First-principles data

MACE-MPA-0 (machine-learned potential) gives Al₂In₂PAs₃ in P3m1 an E_form of -0.34 eV atom⁻¹. HSE06 predicts that ZnNaRbO₂ in C2/c has an average of the 2 shortest interatomic distances from the O site of 2.019 Å. LDA gives Ru₆Sc₂C in Fm3̄m an E_form of -0.19 eV atom⁻¹. SCAN+rVV10 predicts that Nb6PdGa in P3 (remark: doubtful: it includes the strain energy of another functional's geometry) has an E_form of -0.26 eV atom⁻¹. revTPSS gives Pt₅Ge₂Si₃ in P2/m (at 4.5 GPa) a near-Fermi-level density of states (DOS, window half-width ≈ 0.2 eV) of 0.364 states/eV per atom. RPA@r2SCAN gives MnV₄ in I4/m an E_form of -0.13 eV atom⁻¹. PET-OMat-S (machine-learned potential) gives TiCoAgAl in I-4m2 (remark: doubtful: the cell is unstable against strain in DFT) a stiffness matrix element C11 of 115.8 GPa, a stiffness matrix element C12 of 158.0 GPa, a stiffness matrix element C13 of 117.2 GPa, a stiffness matrix element C33 of 147.3 GPa and a stiffness matrix element C44 of 37.44 GPa. PET-OMat-S (machine-learned potential) predicts that MoTa₂Ti in Immm (remark: without LO-TO splitting) has a maximum zone-center phonon frequency (no LO-TO splitting) of 208 cm-1.